First-principles data

process H$_{2}$O + GeF$_{3}$(NH$_{2}$) → NH$_{3}$ + GeF$_{3}$(OH) in the aqueous phase, purely implicit solvation in pure water, undissociated molecules at 1 M by DLPNO-CCSD(T)/CBS//B3LYP-D4 plus ωB97M-V/SMD solvation (remark: checked against only a few measurements) → Gibbs free energy change for the reaction at 25 °C -2.2 kJ mol⁻¹
the aqueous reaction H2O + Ge(GeH3)2(OGeH3)2 → GeH4 + Ge(OH)(GeH3)(OGeH3)2, undissociated molecules at 1 mol/L in pure water, no explicit solvent by LC-ωPBE-D3(BJ)/SMD//B3LYP-D4 (remark: checked against only a few measurements) → Gibbs free energy change for the reaction at 25 °C -21.9 kJ mol⁻¹
solution-phase reaction HCl + Sc(OH)$_{2}$(NHScF$_{2}$(H$_{2}$O))(H$_{2}$O) → Sc(OH)$_{2}$(NH$_{2}$)(H$_{2}$O) + ScF$_{2}$Cl(H$_{2}$O) (H2O solvent), purely implicit solvation in pure water, undissociated molecules at 1 M by LC-ωPBE-D3(BJ)/SMD//B3LYP-D4 (remark: checked against only a few measurements) → Gibbs free energy change for the reaction at 25 °C -103.9 kJ mol⁻¹
the aqueous reaction HCl + Sc(OH)2(NHScF(OH)(H2O))(H2O) → Sc(OH)2(NH2)(H2O) + ScFCl(OH)(H2O), undissociated molecules at 1 mol/L in pure water, no explicit solvent by LC-ωPBE-D3(BJ)/SMD//B3LYP-D4 (remark: checked against only a few measurements) → Gibbs free energy change for the reaction at 25 °C -109.3 kJ mol⁻¹
process SiF$_{3}$(SiH$_{2}$CH$_{3}$) + H$_{2}$O → SiH$_{3}$(CH$_{3}$) + SiF$_{3}$(OH) in the aqueous phase, purely implicit solvation in pure water, undissociated molecules at 1 M by ωB97M-V/SMD//B3LYP-D4 (remark: checked against only a few measurements) → Gibbs free energy change for the reaction at 25 °C -118.2 kJ mol⁻¹, reaction energy (electronic, no ZPE or thermal corrections) -101.2 kJ mol⁻¹
the aqueous reaction H2O + Ge(OH)(OGeH3)3 → GeH3(OH) + Ge(OH)2(OGeH3)2, undissociated molecules at 1 mol/L in pure water, no explicit solvent by r2SCAN-D4/SMD//B3LYP-D4 (remark: checked against only a few measurements) → Gibbs free energy change for the reaction at 25 °C -4.1 kJ mol⁻¹
the aqueous reaction H10F2N4Si4 (SMILES F[Si]1(F)N[SiH2]N[SiH2]N[SiH2]N1) + H2O → SiF2(OH)(NHSiH2NHSiH2NHSiH2NH2), undissociated molecules at 1 mol/L in pure water, no explicit solvent by PBE0-D3(BJ)/SMD//B3LYP-D4 (remark: checked against only a few measurements) → Gibbs free energy change for the reaction at 25 °C -22.9 kJ mol⁻¹
the aqueous reaction CH3C(O)OOH + SiH3(NH2) → CH3COOH + SiH2(OH)(NH2), undissociated molecules at 1 mol/L in pure water, no explicit solvent by r2SCAN-D4/SMD//B3LYP-D4 (remark: checked against only a few measurements) → Gibbs free energy change for the reaction at 25 °C -429.5 kJ mol⁻¹
process SiF$_{3}$(SiH$_{2}$CH$_{3}$) + H$_{2}$O$_{2}$ → SiF$_{3}$(OSiH$_{2}$CH$_{3}$) + H$_{2}$O in the aqueous phase, purely implicit solvation in pure water, undissociated molecules at 1 M by ωB97M-V/SMD//B3LYP-D4 (remark: checked against only a few measurements) → Gibbs free energy change for the reaction at 25 °C -545.6 kJ mol⁻¹, reaction energy (electronic, no ZPE or thermal corrections) -562.6 kJ mol⁻¹